PBEsol+DMFT gives Zn_Ga in D03 GaFe₃ (space group Fm3̄m) (1 in every 8 substituted) a largest lasting moment of a d shell in the paramagnet of 2.352 μB and a largest instantaneous moment of a d shell of 2.629 μB. PBEsol+DMFT gives Ga₂Rh₂Sr (space group I4/mmm) a largest lasting moment of a d shell in the paramagnet of 0.000 μB, a largest instantaneous moment of a d shell of 1.130 μB and a mass enhancement of the quasiparticles of 1.040. PBEsol+DMFT predicts that Mn3Si4 (space group I4/mmm) has a largest lasting moment of a d shell in the paramagnet of 0.450 μB and a largest instantaneous moment of a d shell of 1.843 μB. PBEsol+DMFT predicts that V substituting for Pt (site 2 of 2) in Hf2Pt2Se3Te5 (space group P1) (1 in 4) has a largest lasting moment of a d shell in the paramagnet of 1.704 μB and a largest instantaneous moment of a d shell of 2.340 μB. PBEsol+DMFT gives the Ga₃Mn (100) surface (space group P4₂/mnm) (film 6.2 angstroms in thickness) a largest lasting moment of a d shell in the paramagnet of 3.060 μB and a largest instantaneous moment of a d shell of 3.305 μB. PBEsol+DMFT predicts that the CoRuCaSi₂ (100) surface (space group I4̄m2) (film 6.0 angstroms in thickness) has a largest lasting moment of a d shell in the paramagnet of 0.492 μB, a largest instantaneous moment of a d shell of 1.413 μB and a mass enhancement of the quasiparticles of 1.405. PBEsol+DMFT gives the (100) surface of ScMnPt2 (space group I4/mmm) (6.1 Å film) a largest lasting moment of a d shell in the paramagnet of 4.118 μB and a largest instantaneous moment of a d shell of 4.181 μB. PBEsol+DMFT predicts that Va_Pd⁰ (12-fold site) in Pd₅VAs (space group P4/mmm) (28-atom simulation cell) has a largest lasting moment of a d shell in the paramagnet of 2.358 μB and a largest instantaneous moment of a d shell of 2.767 μB. PBEsol+DMFT predicts that Mn_Rh in Rh₂Ir₃ (space group I4/mmm) (1 in every 10 substituted) has a largest lasting moment of a d shell in the paramagnet of 2.828 μB and a largest instantaneous moment of a d shell of 3.240 μB. PBEsol+DMFT predicts that TaNb2Si6 (space group C222) has a largest lasting moment of a d shell in the paramagnet of 0.063 μB, a largest instantaneous moment of a d shell of 1.710 μB and a mass enhancement of the quasiparticles of 1.043. PBEsol+DMFT gives Cd substituting for Al (next to 6 Al and 8 Fe) in Fe2NiAl3 (space group P4/mmm) (1 in 12) a largest lasting moment of a d shell in the paramagnet of 0.556 μB and a largest instantaneous moment of a d shell of 1.728 μB. PBEsol+DMFT gives a neutral O interstitial in L12 CrNi3 (space group Pm-3m) (32-atom cell) a largest lasting moment of a d shell in the paramagnet of 3.069 μB and a largest instantaneous moment of a d shell of 3.450 μB. PBEsol+DMFT gives a neutral Sc-on-Fe antisite in ScBiFe2O6 (space group Amm2) (30-atom cell) (remark: not the ground state) a largest lasting moment of a d shell in the paramagnet of 4.681 μB and a largest instantaneous moment of a d shell of 4.711 μB. PBEsol+DMFT predicts that Sn₂Cr₂AgCuSe₈ (space group Imm2) has a largest lasting moment of a d shell in the paramagnet of 3.284 μB and a largest instantaneous moment of a d shell of 3.496 μB. PBEsol+DMFT gives TaNi2Al3 (space group P4/mmm) a largest lasting moment of a d shell in the paramagnet of 0.041 μB, a largest instantaneous moment of a d shell of 0.924 μB and a mass enhancement of the quasiparticles of 1.097. PBEsol+DMFT gives Ru_Rh (next to 6 Co and 6 Rh) in Co₃Rh₂ (space group P6̄m2) (x_Ru = 25%) a largest lasting moment of a d shell in the paramagnet of 0.871 μB and a largest instantaneous moment of a d shell of 1.675 μB. PBEsol+DMFT predicts that Al₂CrHf₃C₂ (space group P3m1) has a largest lasting moment of a d shell in the paramagnet of 1.109 μB and a largest instantaneous moment of a d shell of 2.283 μB. PBEsol+DMFT gives Mg_Sn in SnNi₂BaSb (space group P4/nmm) (x_Mg = 25%) a largest lasting moment of a d shell in the paramagnet of 0.154 μB and a largest instantaneous moment of a d shell of 0.970 μB. PBEsol+DMFT predicts that Mn_Ti in CoCrTi₂ (space group Fm3̄m) (1 in every 16 substituted) has a largest lasting moment of a d shell in the paramagnet of 1.462 μB and a largest instantaneous moment of a d shell of 2.620 μB. PBEsol+DMFT predicts that Mn₂MgF₆ (space group R3̄) has a largest lasting moment of a d shell in the paramagnet of 4.924 μB and a largest instantaneous moment of a d shell of 4.931 μB. PBEsol+DMFT predicts that Pb₃Fe₂TaO₉ (space group P3̄m1) has a largest lasting moment of a d shell in the paramagnet of 4.245 μB and a largest instantaneous moment of a d shell of 4.340 μB. PBEsol+DMFT gives Se_S⁰ (site 3 of 4) in VW₃S₄Se₄ (space group P3m1) (36-atom simulation cell) a largest lasting moment of a d shell in the paramagnet of 0.532 μB and a largest instantaneous moment of a d shell of 1.845 μB. PBEsol+DMFT gives the InCo₈ (001) surface (space group I4/mmm) (film 5.3 angstroms in thickness) a largest lasting moment of a d shell in the paramagnet of 1.505 μB, a largest instantaneous moment of a d shell of 1.826 μB and a mass enhancement of the quasiparticles of 4.181. PBEsol+DMFT gives Al_Ga in GaNiPd (space group P4/nmm) (1 in every 8 substituted) a largest lasting moment of a d shell in the paramagnet of 0.116 μB and a largest instantaneous moment of a d shell of 0.984 μB. PBEsol+DMFT gives the NbZr₃C₂N₂ (112̄0) surface (space group P6̄m2) (film 4.8 angstroms in thickness) a largest lasting moment of a d shell in the paramagnet of 0.093 μB, a largest instantaneous moment of a d shell of 1.664 μB and a mass enhancement of the quasiparticles of 1.014. PBEsol+DMFT predicts that Zr6CoIn2 (space group P-62m) has a largest lasting moment of a d shell in the paramagnet of 0.095 μB and a largest instantaneous moment of a d shell of 1.455 μB. PBEsol+DMFT gives Nb₂Ta₂SrO₆ (space group P4/mmm) a largest lasting moment of a d shell in the paramagnet of 0.078 μB and a largest instantaneous moment of a d shell of 1.539 μB. PBEsol+DMFT gives Ni₂NdP₂ (space group I4/mmm) a largest lasting moment of a d shell in the paramagnet of 0.000 μB, a largest instantaneous moment of a d shell of 0.973 μB and a mass enhancement of the quasiparticles of 1.162. PBEsol+DMFT gives a neutral Ga vacancy in V6RhGa (space group Pm-3) (32-atom cell) a largest lasting moment of a d shell in the paramagnet of 0.290 μB and a largest instantaneous moment of a d shell of 1.932 μB. PBEsol+DMFT gives a (101) surface slab of Fe₈N (thickness ~8 Å, Mn replacing the outermost Fe atoms) a largest lasting moment of a d shell in the paramagnet of 3.524 μB and a largest instantaneous moment of a d shell of 3.692 μB. PBEsol+DMFT predicts that TiZr₄Hf₃N₈ (space group P3m1) has a largest lasting moment of a d shell in the paramagnet of 0.062 μB and a largest instantaneous moment of a d shell of 1.396 μB. PBEsol+DMFT predicts that the NbRb₂Cl₆ (111) surface (space group Fm3̄m) (film 17.2 angstroms in thickness) has a largest lasting moment of a d shell in the paramagnet of 0.923 μB and a largest instantaneous moment of a d shell of 1.592 μB.